rock-salt BaS (Fm-3m), under uniaxial strain of +1% in the [110] direction by PET-OMAD-S (machine-learned potential) -> lowest zone-center optical phonon frequency (negative if imaginary) 139.5 cm⁻¹
tetragonal NaH2N (P42/ncm) by PBE+D3(BJ) -> lowest zone-center optical phonon frequency (negative if imaginary) 99.72 cm⁻¹, one-third of the trace of the high-frequency dielectric tensor 2.950, isotropically averaged refractive index n(λ → ∞) 1.718, optical anisotropy Δn (n_e − n_o) -0.112
tetragonal ZrGeO4 (P4/nbm) by GGA-PBEsol -> lowest zone-center optical phonon frequency (negative if imaginary) 140.2 cm⁻¹, one-third of the trace of the high-frequency dielectric tensor 5.100, isotropically averaged refractive index n(λ → ∞) 2.258, optical anisotropy Δn (n_e − n_o) 0.007
tetragonal NbNiAl2 (I-4m2) by MACE-MPA-0 (machine-learned potential) -> lowest zone-center optical phonon frequency (negative if imaginary) 123.2 cm⁻¹